Computed values

| Formula | Symmetry | System | Theory | Result |
|---|---|---|---|---|
| C12H18MoN6O3 | R-3, no. 148 | - | r²SCAN+rVV10 | number of electrons in occupied 4d states per Mo atom 3.5; occupied Mo 4d band centre relative to the VBM -3.25 eV; number of electrons in occupied 2p states per C atom 2.8; occupied C 2p band centre relative to the VBM -4.89 eV; number of electrons in occupied 2p states per O atom 4.7; occupied O 2p band centre relative to the VBM -1.60 eV |
| cesium tetrafluoroarsenate(III) | P2_1, no. 4 | - | r²SCAN | average electron effective mass 1.70 m_0 |
| AcUHfS6 | P-31c | - | r²SCAN+rVV10 | formation energy relative to the convex hull 85 meV/atom; energy of cohesion 5.76 eV/atom; theoretical density 5.73 g/cm3; E_form (SOC) -1.881 eV/atom |
| Fr3GeS3 | C2/m, no. 12 | - | r²SCAN+rVV10 | average electron effective mass 0.66 m_0 |
| Sc2RhAg | P4/mmm | - | r²SCAN | ΔEf -0.61 eV/atom |
| Cs3Ru2OCl10 | I4/mmm, no. 139 | - | r²SCAN+rVV10 | ΔEf -1.48 eV/atom |
| MgTiNi2Sb2 | I-42d, no. 122 | - | r²SCAN | energy offset between the first and second valence bands 0.05 eV |
| C20H28N6O6S2 | P-1, no. 2 | - | r²SCAN + spin-orbit coupling | VB spin splitting 0.00 meV; coefficient α of the SOC-induced valence-band spin splitting 0.00 eV Å; CB spin splitting 0.00 meV; k-linear conduction-band spin-splitting coefficient 0.00 eV Å |
| La3MnGaS7 | P6_3, no. 173 | - | r²SCAN | ab-plane effective electron mass 11 m_0; electron effective mass along the c axis 2.4 m_0 |
| Y2ZnSi2 | C2/m, no. 12 | - | HSE | theoretical VBM–CBM gap 0.00 eV |
| Hf3Pt4Zn2 | C2/m, no. 12 | - | r²SCAN | PDOS(EF) of hafnium 5d orbitals per eV per atom of Hf 0.80; PDOS(EF) of platinum 5d orbitals per eV per atom of Pt 0.21; PDOS(EF) of zinc 3d orbitals per eV per atom of Zn 0.008 |
| Y2AuGa | Amm2, no. 38 | - | r²SCAN | PDOS(EF) of yttrium 4d orbitals per eV per atom of Y 0.72; PDOS(EF) of gold 5d orbitals per eV per atom of Au 0.064; PDOS(EF) of gallium 4s orbitals per eV per atom of Ga 0.011; PDOS(EF) of gallium 4p orbitals per eV per atom of Ga 0.43 |
| Li5Zr3S8 | R-3m, no. 166 | - | r²SCAN | real part ε1 of the complex permittivity for 633 nm light 7.0; imaginary part of the dielectric function at 633 nm 0.88 |
| C11H10Cl2N2O9 | P2_12_12, no. 18 | - | r²SCAN+rVV10 | volume per atom 10.0 Å³/atom |
| Mg6ZnCoO8 | P4/mmm | - | r²SCAN+U | ab-plane effective electron mass 46 m_0 |
| K2Hf(BO3)2 | R-3m, no. 166 | - | r²SCAN | NN B–O separation 1.38 Å; NN Hf–O separation 2.07 Å; NN K–O separation 2.80 Å |
| η6-Cu5Sn4 | - | Mössbauer signal from 119Sn nuclei | r²SCAN | mean isomer shift δ with respect to CaSnO3 or SnO2 2.08 mm/s |
| SrCuTaS4 | P2_1/m, no. 11 | - | r²SCAN+rVV10 | energy offset between the first and second valence bands 0.05 eV |
| La4ZnIn3 | P4/mmm, no. 123 | - | r²SCAN | bulk modulus B 50 GPa |
| Y3Ir2PdIn3 | P-62m, no. 189 | - | r²SCAN | interband ε2 at 3 eV 14; interband ε2 at 5 eV 6.7 |
| Ca5In4Ge | P4/mmm, no. 123 | - | r²SCAN | volume per atom 27.3 Å³/atom |
| SrGe2VO7 | C2, no. 5 | - | HSE | maximum magnitude of the atomic-sphere moment μ(V) 0.80 Bohr magnetons |
| Hf3FeC | Cmcm, no. 63 | - | r²SCAN | largest on-site spin moment (sphere-integrated) 2.37 Bohr magnetons |
| TiIrGa5 | P4/mmm, no. 123 | - | r²SCAN | number of electrons in occupied 4p states per Ga atom 2.1; centroid of the occupied Ga 4p PDOS (EF = 0) -4.48 eV |
| CaPtTeO6 | P-31c, no. 163 | - | r²SCAN | NN Te–O separation 1.94 Å; NN Pt–O separation 2.01 Å; NN Ca–O separation 2.37 Å |
| LaBiSb | Cmcm | - | r²SCAN+rVV10 | ħω_p 4.97 eV; rms Fermi velocity ⟨v_F²⟩^(1/2) 8.23 ×10⁵ m/s; ρ0λ product 17.7 ×10⁻¹⁶ Ω m²; minimum plasma frequency 2.81 eV; highest plasma frequency ωp in any direction 6.06 eV; product of bulk resistivity and mean free path (ρ0λ) along the optimal axis 12.3 ×10⁻¹⁶ Ω m² |
| Tl3Ag2PaSe6 | C2/m, no. 12 | - | r²SCAN+rVV10 | CIE 1976 lightness 64; color coordinate a* 6; CIE 1976 b* coordinate 3; C*ab 6 |
| FeZrI6 | P-31m, no. 162 | - | r²SCAN+U+rVV10 | energy separation to the next valence band of the same spin 0.12 eV |
| Y5Sb4As | I4/mmm, no. 139 | - | r²SCAN+rVV10 | theoretical band gap in the presence of spin-orbit coupling 0.00 eV |
| RuPt7 | Fm-3m, no. 225 | - | r²SCAN | elastic stiffness constant C11 329 GPa; elastic stiffness constant C12 225 GPa; elastic stiffness constant C44 85.7 GPa |
| CaCuAgSi2 | I-4m2, no. 119 | - | r²SCAN | CIE 1976 lightness 66; color coordinate a* 2; CIE 1976 b* coordinate -5; C*ab 6 |
| Mg2IrIn3 | P6_3/mmc, no. 194 | - | r²SCAN | product of resistivity and electron mean free path along the least favourable axis 15.6 ×10⁻¹⁶ Ω m² |